DFT results

Ga₂O₃ (amorphous), Ga atom (neighbours O at 1.87, 1.91, 1.96, 1.97 and 1.99 Å; nearest metal Ga at 2.87 Å; 6.83 Å from the defect) at an O vacancy holding two H (charge +1; as one H on metal and a hydroxyl; the missing O was bonded to 3 Ga; nearest metals Ga at 2.0 Å, Ga at 2.2 Å, Ga at 2.6 Å, Ga at 2.7 Å and Ga at 2.9 Å); HSE06 on r2SCAN geometries (remark: not checked against measurements; a learned potential made the glass; this method's Ga and In couplings were 30 to 70% too small in two measured radicals; the isotropic part lacks core polarization; this form is never the stable one in HSE06); isotropic average Tr(A)/3 of the ⁶⁹Ga hyperfine tensor: 72.7 MHz; ⁶⁹Ga principal HFCC (smallest in magnitude): 70.6 MHz; gallium-69 principal hyperfine parameter A of intermediate magnitude: 70.7 MHz; principal ⁶⁹Ga HFCC (largest in magnitude): 76.7 MHz
a-InGaZnO₄ at a low density of 5.24 g/cm³, Ga atom (neighbours O at 1.81, 1.81 and 1.88 Å; nearest metal Zn at 2.54 Å; 3.49 Å from the defect) at an O vacancy holding one H (charge 0; as H on metal; the missing O was bonded to 1 In and 2 Zn; nearest metals Zn at 1.9 Å, In at 2.4 Å, Zn at 2.9 Å, Ga at 3.1 Å and Ga at 3.4 Å); LAK on r2SCAN geometries (remark: not checked against measurements; a learned potential made the glass; the structure isn't a minimum in HSE06; the isotropic part lacks core polarization; this form is never the stable one in HSE06); isotropic average Tr(A)/3 of the ⁶⁹Ga hyperfine tensor: 851 MHz; ⁶⁹Ga principal HFCC (smallest in magnitude): 776 MHz; gallium-69 principal hyperfine parameter A of intermediate magnitude: 778 MHz; principal ⁶⁹Ga HFCC (largest in magnitude): 998 MHz